Calculated properties

Q: What does MACE-MPA-0 (machine-learned potential) give for GaCo<sub>5</sub> (space group C2/m, monoclinic)?
A: The volume is 11.4 Å³ per atom.